Computed values

With r²SCAN ΔSCF, we obtain for sodium at the cadmium position adjacent to indium at the cadmium position in sphalerite-type cadmium(II) telluride (charge 0, atom: In with 4 Te at 2.78 to 2.84 Å, part of the defect) (remark: such values missed their lab check, which had only other elements) an In 3d core-level binding energy shift relative to substitutional In on the Cd site in charge state +1 of -0.28 eV, an In 3d initial-state CLS vs. In_Cd (q = +1) of -0.30 eV and a final-state screening term in ΔE$_{B}$(In 3d) relative to In_Cd(q = +1) of 0.02 eV.
Calculations on initially bare ZrN(100) with 1.2 N per nm² removed and 3 Cl put in place of each (in-plane supercell area: 0.84 nm2) with r²SCAN+rVV10 yield a number of back bonds broken in the simulation cell of 0.
With optB88-vdW//rev-vdW-DF2, we obtain for the reaction MoO2(acac)2* → MoO2(CH3C(O)CHC(CH2)O)(acac)* + H* on Mo(111) (acac: acetylacetonate) (remark: this method puts whole depositions too far uphill) a reaction energy for separately adsorbed reactants and products of -1.08 eV.
With PBEsol on rescaled r²SCAN geometries, we obtain for the Ta-P pair (Ta on Cu's site and P on Cu's site) in Cu (Fm-3m) (108-site supercell, 2.52 Å apart, on lattice sites 2.53 Å apart, sharing 4 host neighbours) (remark: the same calculation in r2SCAN missed its lab check on indium's pairs in Cu and Ag) a binding energy (positive for attraction) of 0.296 eV.
Calculations on manganese at the gallium position adjacent to indium at the gallium position in α-gallium mononitride (charge +1, spin 3/2, about C1 symmetry, nucleus: Ga with 4 N at 1.93 to 1.97 Å, 3.21 Å from the atom with the most spin) with hybrid DFT (HSE06) (remark: the isotropic part lacks core polarization) yield a gallium-69 contact hyperfine constant of 24.8 MHz and an axial hyperfine coupling constant b of ⁶⁹Ga (with A∥ = a + 2b) of 1.82 MHz.
Calculations on interstitial O near the a-SiO$_{2}$/a-InGaZnO$_{4}$ interface (model 2) (d = 5.2 Å from interface 2 into a-InGaZnO$_{4}$, bonding: 1 O (q = +2), 1 Si + 2 Zn (q = -2)) with HISS (remark: one site in one model; a metastable level in HSE06; the defect moves or rebonds away from this site; its depth differs with its charge; the same calculation in HSE06 missed its lab check) yield an ε(0/-1) − E$_{VBM}$, a-InGaZnO$_{4}$ of 2.16 eV.
With transition-state theory with Eckart tunneling on CCSD(T)//ωB97X-D3(BJ), we obtain for the bimolecular gas-phase exchange RuCl4 + SiH2Cl2 → RuHCl3 + SiHCl3 (remark: not checked against measurements; a ground state's spin is unsure; its basis overbinds saddles with such heavy atoms, so the barrier is probably too low) a log10 of the bimolecular rate constant in cm³/(molecule·s) at 100 °C (high-pressure limit) of -23.3, a log10 of the bimolecular rate constant in cm³/(molecule·s) at 200 °C (high-pressure limit) of -21.6, a log10 of the bimolecular rate constant in cm³/(molecule·s) at 300 °C (high-pressure limit) of -20.4 and a log10 of the bimolecular rate constant in cm³/(molecule·s) at 400 °C (high-pressure limit) of -19.6.
Calculations on the reaction Al(CH3)3(g) → Al(CH3)2* + CH3* (dissociative adsorption) at the two atoms of one dimer (bare As and bare As) on adsorbate-free InAs(001)-β2(2×4) (top-layer dimer, 2.96 nm² cell) with rev-vdW-DF2//r²SCAN+rVV10 (remark: r2SCAN+rVV10 missed its lab check on barriers) yield a ΔE‡ (from the adsorbed state) of 1.20 eV, an apparent barrier referenced to separated reactants of 0.47 eV, a reverse activation barrier E$_{a}$(rev) of 0.53 eV and a max(E$_{j}$ − E$_{i}$) over all states i and later states j of the reaction path of 1.20 eV.